DFT results

D022 TaPd3 (space group I4/mmm, No. 139), +3.6% uniaxial strain along [100], other dimensions held by EAM (force field) -> energy relative to the unstrained cell 10.30 meV/atom, uniaxial stress, positive in tension 5.153 GPa
BiSb3Se6 (space group Pm, No. 6) by SCAN+rVV10 -> volume 27.7 Å³ per atom
Mo2RhCo (space group Pmmm, No. 47), +3.6% uniaxial strain along [001] by PBEsol -> volume 13.7 Å³ per atom
YMn2Ge2 (space group I4/mmm) by HISS -> volume 19.1 Å³ per atom